Computed values

Calculations on Si: silicon with 3 Si removed, in charge state −2, structure d551b6 with PBEsol yield an energy from the start of -1.34 eV.